First-principles data

Compound & System & Method & Remark & Transition level above valence band of β-Ga2O3 (+7/+5) [eV] \\
\hline
C on O's site with added H near the interface of amorphous SiO2 on β-Ga2O3(-201) & 3.2 Å deep, β-Ga$_{2}$O$_{3}$ side of interface 1 & r2SCAN meta-GGA & one site in one model; a metastable level in HSE06; the passivant doesn't stay bonded at the defect; includes a wider rearrangement of the stack; an unsure charge correction; its depth differs with its charge; the same calculation in HSE06 missed its lab check & 2.36 \\